Cs2KOsO6 (space group Fmm2) by DFT (r2SCAN) -> ΔEf -1.45 eV atom⁻¹
NiCuCaTe3 (space group P1) by DFT (r2SCAN) (remark: the magnetic order is undecided) -> net spin moment 0.05 μB per atom
BaHfAl (space group Pmmm) by DFT (r2SCAN) -> calculated density 5.47 g/cm³, energy above the convex hull of competing phases 201 meV atom⁻¹, E_coh 4.11 eV atom⁻¹, total DOS at the Fermi energy 0.78 per eV per atom
Y2PtSe5 (space group P-1) by r²SCAN+rVV10 -> ΔEf -1.37 eV atom⁻¹
HgB3H2 (space group Fmmm) by r²SCAN+rVV10 -> calculated density 4.98 g/cm³, energy above the convex hull of competing phases 114 meV atom⁻¹, E_coh 4.01 eV atom⁻¹, total DOS at the Fermi energy 0.14 per eV per atom
nitratine (sodium nitrate) (space group R-3c) by the RPA on formation and cohesion (on r²SCAN's orbitals) -> formation energy from exact exchange plus RPA correlation (EXX+RPA) -0.93 eV atom⁻¹, atomisation energy per atom within the random phase approximation (RPA) 3.56 eV atom⁻¹ [expt.: formation enthalpy -467.9 kJ/mol (298 K), cohesive energy 3.7216 eV per atom (enthalpy of atomisation at 298 K)]
Zr2As2Te (space group R-3m) by r²SCAN+rVV10 -> ΔEf -1.13 eV atom⁻¹
nickel ditelluride (space group Pa-3) by r²SCAN+rVV10 -> calculated density 8.11 g/cm³, E_coh 3.49 eV atom⁻¹, total DOS at the Fermi energy 0.395 per eV per atom [expt.: NiTe2 (CdI2 type, P-3m1): density 7.73 g/cm³]
WMn2Ba8Li2Te3O24 (space group R3m) by r²SCAN+U -> net spin moment 0.00 μB per atom
Y2Rh3AuHg2 (space group Pmmm) by r²SCAN+rVV10 -> bulk modulus K 139 GPa
AlOCl (space group Pmmn) by SCAN -> net spin moment 0.00 μB per atom
RuZnY2O6 (space group P21/m) by DFT (r2SCAN) -> ΔEf -2.60 eV atom⁻¹
Rb2Li10Ca7B48F12 (space group P4/mmm) by r²SCAN+rVV10 -> net spin moment 0.00 μB per atom
Cu3Se2O6F2 (space group C2/m) by r²SCAN+U+rVV10 (remark: not an altermagnet) -> degree of spin polarisation of a current flowing in the best direction 0.00 %, maximum altermagnetic splitting ΔE_max 0.00 eV, average altermagnetic spin splitting 0.000 eV
HfSi6 (space group Cmcm) by DFT (r2SCAN) -> ΔEf -0.20 eV atom⁻¹
Ti2Si (space group I4/mcm), (101) surface by DFT (r2SCAN) -> E_surf 2.26 J/m²
WIn3N5 (space group Pnma) by DFT (r2SCAN) -> ΔEf -0.16 eV atom⁻¹
CrTmGe (space group Pnma) by DFT (r2SCAN) (remark: 4f moments left out) -> maximum local moment m_max 3.47 μ_B, magnetic polarization J 0.00 T, magnitude of the spin polarisation P at the Fermi energy 0.00 %, E(lowest non-FM order) − E(FM) -372 meV per magnetic atom
Ba2NiGe2P5 (space group P4/nmm) by DFT (r2SCAN) -> calculated bandgap energy 0.00 eV
α-antimony trioxide, spin-restricted by r²SCAN+rVV10 -> calculated smallest valence-to-conduction band separation at the same k-point 3.63 eV [expt.: Sb2O3 (orthorhombic, Pccn): optical gap 3.3 eV]
Co3MnSe4 (space group I-42m) by r²SCAN+rVV10 -> calculated bandgap energy 0.85 eV
Os2SrO6 (space group R32) by DFT (r2SCAN) -> ΔEf -1.60 eV atom⁻¹
ZrSc2O4F2 (space group Pbca) by r²SCAN+rVV10 -> G-modulus 84 GPa, tensile modulus 221 GPa
Fe8CaAs24 (110) (space group Pm-3) by DFT (r2SCAN) -> E_surf 0.93 J/m²